| crystal | space group | system | method | CBM depth below vacuum [eV] |
|---|---|---|---|---|
| tetragonal Au1 Ga1 Mg2 Se4(100) | No. 121 | 5.9 Å thin film | hybrid DFT (HSE06) | 4.0 |
| tetragonal Ag1 Ga1 S4 Zn2(100) | No. 121 | 8.2 Å thin film | hybrid DFT (HSE06) | 4.3 |
| tetragonal Mg1 Si1 Te4 Tl2(100) | No. 121 | 16.7 Å thin film | DFT (r2SCAN) | 4.6 |
| monoclinic Ag1 Au1 K2 S2(010) | No. 12 | 12.6 Å thin film | r2SCAN+D4 | 2.3 |
| tetragonal As2 Cd1(001) | No. 92 | 15.5 Å thin film | DFT (r2SCAN) | 3.4 |
| SbP5 | P21/m | (001) surface, 10.8 Å film | hybrid DFT (HSE06) | 4.5 |
| rhombohedral Se2 Te1 | No. 166 | 2D slab, layer count 3 | PBEsol+D3(BJ) | 5.4 |
| orthorhombic Cu2 S3 Si1(100) | No. 36 | 5.4 Å thin film | mBEEF | 3.6 |